First-principles data

Sr3Lu2Ag2O5Se2 (space group I4/mmm) was studied in DFT (PBEsol) (remark: doubtful), where its mean high-frequency relative permittivity equals 6.011 and its mean long-wavelength refractive index equals 2.452.